According to r²SCAN, IrPtB (space group P21/m) has a nearest neighbours (Ir–B) of 2.13 Å and a nearest neighbours (Pt–B) of 2.19 Å.

According to r2SCAN+U, tetragonal CrFeCoO4 (space group P4_1, #76) has a nearest neighbours (Fe–O) of 1.89 Å, a nearest neighbours (Cr–O) of 1.97 Å and a nearest neighbours (Co–O) of 2.05 Å.

According to r2SCAN+rVV10, orthorhombic Ca5Ge2Te2 (space group Cmce, #64) has a nearest neighbours (Ge–Ge) of 2.68 Å, a nearest neighbours (Ca–Ge) of 3.08 Å and a nearest neighbours (Ca–Te) of 3.19 Å.

At the r²SCAN level, La2MgAu4Al3 (space group P-4m2) shows a nearest neighbours (Au–Al) of 2.52 Å, a nearest neighbours (Mg–Au) of 2.66 Å and a nearest neighbours (La–Au) of 3.40 Å.

According to r²SCAN, tetragonal MgCa2Ge2 (space group P4/mbm, #127) has a nearest neighbours (Ge–Ge) of 2.55 Å, a nearest neighbours (Mg–Ge) of 2.88 Å and a nearest neighbours (Ca–Ge) of 3.09 Å.

At the r2SCAN+rVV10 level, orthorhombic In3Sb (space group Pmmm, #47) shows a nearest neighbours (In–Sb) of 3.25 Å and a nearest neighbours (In–In) of 3.31 Å.

According to r²SCAN, hexagonal GaAgMg (space group P-62m, #189) has a nearest neighbours (Ag–Ga) of 2.71 Å and a nearest neighbours (Mg–Ag) of 2.83 Å.

At the r²SCAN level, orthorhombic PdNiTe3 (space group Cmc2_1, #36) shows a nearest neighbours (Ni–Te) of 2.62 Å and a nearest neighbours (Pd–Te) of 2.71 Å.

According to r2SCAN+rVV10, orthorhombic C4H4AgN3O2 (space group Pca2_1, #29) has a nearest neighbours (C–H) of 1.08 Å, a nearest neighbours (C–O) of 1.24 Å, a nearest neighbours (C–N) of 1.32 Å and a nearest neighbours (Ag–N) of 2.18 Å.

According to r2SCAN+U+rVV10, monoclinic CrBF4Cl (space group C2/m, #12) has a nearest neighbours (B–F) of 1.37 Å, a nearest neighbours (Cr–F) of 2.02 Å and a nearest neighbours (Cr–Cl) of 2.33 Å.

According to r²SCAN, cubic AlPd7 (space group Fm-3m, #225) has a nearest neighbours (Pd–Al) of 2.75 Å and a nearest neighbours (Pd–Pd) of 2.75 Å.

At the r2SCAN+rVV10 level, triclinic C22H28CoN2O10 (space group P-1, #2) shows a nearest neighbours (H–O) of 0.98 Å, a nearest neighbours (H–C) of 1.08 Å, a nearest neighbours (C–O) of 1.26 Å, a nearest neighbours (N–C) of 1.33 Å, a nearest neighbours (C–C) of 1.37 Å and a nearest neighbours (Co–O) of 2.03 Å.

According to r²SCAN, rhombohedral ZrMgBi2O6 (space group R3, #146) has a nearest neighbours (Zr–O) of 2.03 Å, a nearest neighbours (Mg–O) of 2.07 Å and a nearest neighbours (Bi–O) of 2.24 Å.

According to r²SCAN, PdPt2Bi (space group Imma) has a nearest neighbours (Pt–Pt) of 2.79 Å, a nearest neighbours (Pd–Pt) of 2.80 Å and a nearest neighbours (Pd–Bi) of 2.81 Å.

According to r2SCAN+rVV10, C4H16Cl4N2O2Pd (space group P21/c) has a nearest neighbours (H–O) of 0.97 Å, a nearest neighbours (N–H) of 1.03 Å, a nearest neighbours (H–C) of 1.09 Å, a nearest neighbours (H–Cl) of 2.24 Å and a nearest neighbours (Pd–Cl) of 2.30 Å.

According to r2SCAN+rVV10, triclinic C14H10O2N2Br2 (space group P-1, #2) has a nearest neighbours (H–O) of 1.00 Å, a nearest neighbours (C–H) of 1.08 Å, a nearest neighbours (C–N) of 1.30 Å, a nearest neighbours (C–O) of 1.34 Å, a nearest neighbours (C–C) of 1.38 Å and a nearest neighbours (C–Br) of 1.91 Å.